According to HISS + transition-state theory with a kT/h prefactor, an unsaturated bond on Si coordinated by two Si atoms and one O atom close to where the HfO2/SiO2 film meets the Si(001) surface (model 2) (0.5 Å into the Si from interface 4, the lower (001) face of Si against SiO2, total charge -1, reaction: Si-H → H in one of that atom's back bonds) (remark: one path at one site in one model; a carrier stays in the bands, so the reacting atoms have another charge; the same calculation in HSE06 missed its lab check) has a base-10 logarithm of the zero-point-corrected forward rate in s⁻¹ at 125 °C of -15.1 and a base-10 logarithm of the zero-point-corrected forward rate in s⁻¹ at 400 °C of -3.4. According to HISS + transition-state theory with a kT/h prefactor, a Si dangling bond (backed by two Si and one O) near the interface of Al2O3 on Si(001) (0.6 Å into the Si from interface 1, the upper (001) face of Si against Al2O3, total charge 0, reaction: Si-H + NH3 → Si-NH2 + H2) (remark: one path at one site in one model; the bonds that change differ from those named; not checked against measurements) has a base-10 logarithm of the zero-point-corrected forward rate in s⁻¹ at 125 °C of -1.2 and a base-10 logarithm of the zero-point-corrected forward rate in s⁻¹ at 400 °C of 4.8.